{"formula": "HfO9Sc2Sr3", "sg": "P-3m1, trigonal", "xc": "vdW-DF2", "remark": "doubtful: it includes the strain energy of another functional's geometry", "E_f [eV/atom]": -3.38}
{"formula": "Al3As6Ga4Sb", "sg": "R3m, rhombohedral", "xc": "MACE-MPA-0 (machine-learned potential)", "E_f [eV/atom]": -0.35}
{"formula": "Al2AsIn2P5", "sg": "I-4m2, tetragonal", "xc": "r2SCAN+SOC", "E_f [eV/atom]": -0.30}
{"formula": "YIn2AlP4", "sg": "I4/mmm", "xc": "DFT (r2SCAN)", "E_f [eV/atom]": -0.52}
{"formula": "CInTiV", "sg": "P63mc, hexagonal", "xc": "DFT (LDA)", "E_f [eV/atom]": -0.61}
{"formula": "CHf2Se MAX phase", "xc": "DFT (LDA)", "E_f [eV/atom]": -1.30}
{"formula": "PbB2O4", "sg": "Cccm", "xc": "DFT (LDA)", "E_f [eV/atom]": -2.31, "measured": "PbB2O4 (phase not stated): formation enthalpy -1556 kJ/mol (298 K)"}
{"formula": "Ga3Na3Se4Te2", "case": "nanosheet", "xc": "DFT (PBEsol)", "E_f [eV/atom]": -0.53}
{"formula": "LaCoGe2", "sg": "Cmcm", "xc": "MS2", "remark": "doubtful: it includes the strain energy of another functional's geometry", "E_f [eV/atom]": -0.74}
{"formula": "lanthanum fluoride (LaF3)", "sg": "P63/mmc, hexagonal", "xc": "SevenNet-0 (machine-learned potential)", "E_f [eV/atom]": -4.12, "measured": "LaF3 (P-3c1): formation enthalpy -421 kcal/mol (298 K)"}
{"formula": "chalcopyrite lithium indium telluride", "xc": "optB86b-vdW", "remark": "doubtful: it includes the strain energy of another functional's geometry", "E_f [eV/atom]": -0.59}
{"formula": "BaSr2Zn3O6", "sg": "C2", "xc": "DFT (PBEsol)", "E_f [eV/atom]": -2.12}
{"formula": "Ge4SSe2Te", "sg": "P4mm, tetragonal", "xc": "DFT (r2SCAN)", "E_f [eV/atom]": -0.10}
{"formula": "AlIn5N3Sb3", "sg": "P3m1, trigonal", "xc": "DFT (r2SCAN)", "E_f [eV/atom]": 0.06}
{"formula": "FTeY", "sg": "P63/mmc, hexagonal", "xc": "DFT (PBEsol)", "E_f [eV/atom]": -2.55}
{"formula": "CHfMn", "sg": "P-62m, hexagonal", "xc": "DFT (r2SCAN)", "E_f [eV/atom]": -0.33}
{"formula": "BaPtS6Te", "sg": "P-31c, trigonal", "xc": "DFT (r2SCAN)", "E_f [eV/atom]": -0.55}
{"formula": "BiCuIn8Ni2", "sg": "P422, tetragonal", "xc": "rVV10", "remark": "doubtful: it includes the strain energy of another functional's geometry", "E_f [eV/atom]": 0.05}
{"formula": "S6SnTiZr", "sg": "P3m1, trigonal", "xc": "r2SCAN+rVV10", "E_f [eV/atom]": -1.32}
{"formula": "LiNiY", "sg": "Pmma, orthorhombic", "xc": "WC", "remark": "doubtful: it includes the strain energy of another functional's geometry", "E_f [eV/atom]": -0.20}
{"formula": "Cu2H12SiSn", "sg": "P-1, triclinic", "xc": "SevenNet-0 (machine-learned potential)", "E_f [eV/atom]": 0.15}
{"formula": "Be2Si2P3As", "sg": "C2", "xc": "hybrid DFT (HSE06)", "E_f [eV/atom]": -0.41}
{"formula": "C4N5Se3", "sg": "P-1", "xc": "r2SCAN+D3(BJ)", "E_f [eV/atom]": 0.46}
{"formula": "AuGaSeTe", "sg": "P4mm, tetragonal", "xc": "SevenNet-l3i5 (machine-learned potential)", "E_f [eV/atom]": -0.15}